{"compound": "InGaZnO4 (amorphous, low density, 5.53 g/cm³)", "system": "O atom (bonded to 1 In and 2 Ga; 1.68 Å from the defect) at interstitial H (charge +1; as a hydroxyl; nearest metals Ga at 2.4 Å, Ga at 2.5 Å, In at 2.7 Å, Ga at 2.8 Å and In at 3.5 Å)", "method": "HSE06 on r2SCAN geometries", "remark": "such values missed their lab check; a learned potential made the glass", "¹⁷O quadrupolar coupling constant C_Q [MHz]": -3.40}